Q: What does DFT-LDA give for Al1 Ga1 In6 N8 (P3m1) (ε<sub>biax</sub> = +3% in the (0001) plane, all other strains zero)?
A: The mean in-plane stress (negative in compression) is 9.860 GPa.

Q: What does DFT-LDA give for CoAuCuIn (F-43m) (-1.2% biaxial strain in the (110) plane) (remark: doubtful)?
A: The mean in-plane stress (negative in compression) is -3.624 GPa.